* 6-cation-layer brookite TiO2(001) slab in vacuum, hkl for a 9.2 × 5.4 × 5.1 Å cell, adsorbate-free, in-plane cell optimized, areas quoted as cleaved: r2SCAN+rVV10 (remark: not checked against measurements) interlayer separation Δz between cation planes 1 and 2 (plane 1 at the surface, two-face average) 2.789 Å, interlayer separation Δz between cation planes 2 and 3 (plane 1 at the surface, two-face average) 2.534 Å, interlayer separation Δz between cation planes 3 and 4 (plane 1 at the surface, two-face average) 2.540 Å
* free-standing SnO2 in the rutile structure (P42/mnm, (101) slab, thickness = 10 cation layers), clean surface: r2SCAN+rVV10 (remark: not checked against measurements) interlayer separation Δz between cation planes 1 and 2 (plane 1 at the surface, two-face average) 2.609 Å, interlayer separation Δz between cation planes 2 and 3 (plane 1 at the surface, two-face average) 2.667 Å, interlayer separation Δz between cation planes 3 and 4 (plane 1 at the surface, two-face average) 2.651 Å, interlayer separation Δz between cation planes 4 and 5 (plane 1 at the surface, two-face average) 2.656 Å, interlayer separation Δz between cation planes 5 and 6 (plane 1 at the surface, two-face average) 2.654 Å
* unsupported 6-cation-layer (010) slab cleaved from ferroelectric o-ZrO2 (Pca21), polar axis [001], H2O-covered surfaces (4 H2O/27 Å² each): r2SCAN+rVV10 (remark: not checked against measurements; some molecules are loosely bound and turn easily; sensitive to the arrangement of H) interlayer spacing between cation layers 1 and 2 (numbered from the surface with the higher vacuum level) 2.336 Å, interlayer spacing between cation layers 2 and 3 (numbered from the surface with the higher vacuum level) 2.705 Å, interlayer spacing between cation layers 3 and 4 (numbered from the surface with the higher vacuum level) 2.369 Å, interlayer spacing between cation layers 4 and 5 (numbered from the surface with the higher vacuum level) 2.685 Å, interlayer spacing between cation layers 5 and 6 (numbered from the surface with the higher vacuum level) 2.480 Å
* a free-standing (001) film of 6 cation layers cut from antipolar orthorhombic (Pbca) HfO2, indexed on a 10.0 × 5.2 × 5.0 Å cell, at -1.5% biaxial strain, bare: r2SCAN+rVV10 (remark: not checked against measurements) interlayer separation Δz between cation planes 1 and 2 (plane 1 at the surface, two-face average) 2.304 Å, interlayer separation Δz between cation planes 2 and 3 (plane 1 at the surface, two-face average) 2.596 Å, interlayer separation Δz between cation planes 3 and 4 (plane 1 at the surface, two-face average) 2.551 Å
* a free-standing (001) film of 12 cation layers cut from polar orthorhombic (Pca21) Hf0.5Zr0.5O2, polar axis c, Hf and Zr in alternate planes, with 1 × (OH⁻ added on the positive face and H⁺ added on the negative face) per 26 Å² cell: r2SCAN+rVV10 (remark: not checked against measurements) cation sublattice layer spacing L1–L2 (L1 at the positive face of the polarization P) 2.430 Å, cation sublattice layer spacing L2–L3 (L1 at the positive face of the polarization P) 2.515 Å, cation sublattice layer spacing L3–L4 (L1 at the positive face of the polarization P) 2.519 Å, cation sublattice layer spacing L4–L5 (L1 at the positive face of the polarization P) 2.525 Å, cation sublattice layer spacing L5–L6 (L1 at the positive face of the polarization P) 2.526 Å, cation sublattice layer spacing L6–L7 (L1 at the positive face of the polarization P) 2.527 Å
* unsupported (100) nanosheet of 8 cation layers taken from cubic rock-salt MgO (Fm-3m), 2×2 cell, with 1 × (O replaced by 2 F) on each face per 35 Å² cell: r2SCAN+rVV10 (remark: not checked against measurements) interlayer separation Δz between cation planes 1 and 2 (plane 1 at the surface, two-face average) 2.208 Å, interlayer separation Δz between cation planes 2 and 3 (plane 1 at the surface, two-face average) 2.092 Å, interlayer separation Δz between cation planes 3 and 4 (plane 1 at the surface, two-face average) 2.099 Å, interlayer separation Δz between cation planes 4 and 5 (plane 1 at the surface, two-face average) 2.096 Å
* unsupported (100) nanosheet of 6 cation layers taken from cubic rock-salt ZnO (Fm-3m), clean surface: r2SCAN+rVV10 (remark: not checked against measurements) interlayer separation Δz between cation planes 1 and 2 (plane 1 at the surface, two-face average) 2.092 Å, interlayer separation Δz between cation planes 2 and 3 (plane 1 at the surface, two-face average) 2.141 Å, interlayer separation Δz between cation planes 3 and 4 (plane 1 at the surface, two-face average) 2.126 Å
* unsupported monoclinic θ-Al2O3(100) film (C2/m, 6 cation layers), indexed on a 11.8 × 2.9 × 5.6 Å cell, 2×1 cell, with 2 × (O replaced by NH) on each face per 33 Å² cell: r2SCAN+rVV10 (remark: not checked against measurements) interlayer separation Δz between cation planes 1 and 2 (plane 1 at the surface, two-face average) 2.848 Å, interlayer separation Δz between cation planes 2 and 3 (plane 1 at the surface, two-face average) 2.853 Å, interlayer separation Δz between cation planes 3 and 4 (plane 1 at the surface, two-face average) 2.842 Å